Compound & System & Theory & Remark & Result \\
\hline
free-standing Hf$_{0.5}$Zr$_{0.5}$O$_{2}$ slab (parent phase: tetragonal P42/nmc, orientation: (100), cation layers: 8) & Miller indices referred to a 3.6 × 3.6 × 5.2 Å cell, alternating Hf and Zr planes, 5 H$_{2}$O adsorbed per 37 Å² cell on each surface & PBEsol on r2SCAN+rVV10 geometries & not checked against measurements & energy relative to the bulk monoclinic (P21/c) phase and free H2O at 0 K -151.7 meV per cation; energy of the crystal that it was cut from relative to the bulk monoclinic (P21/c) phase 106.7 meV per cation \\
free-standing ZrO$_{2}$ slab (parent phase: tetragonal P42/nmc, orientation: (101), cation layers: 5) & H$_{2}$O adsorbed on both surfaces at 2 per 45 Å² each, indexed to lattice parameters 3.6, 3.6 and 5.2 Å & PBEsol on r2SCAN+rVV10 geometries & not checked against measurements & energy relative to the bulk monoclinic (P21/c) phase and free H2O at 0 K 162.8 meV per cation; energy of the crystal that it was cut from relative to the bulk monoclinic (P21/c) phase 78.7 meV per cation \\
unsupported 6-cation-layer HfO$_{2}$ (010) slab cleaved from the monoclinic P21/c phase & adsorbate density 4 H$_{2}$O/26 Å² on each face & one-shot HSE06 on r2SCAN+rVV10 orbitals and geometries & not checked against measurements & energy relative to the bulk monoclinic (P21/c) phase and free H2O at 0 K -216.6 meV per cation \\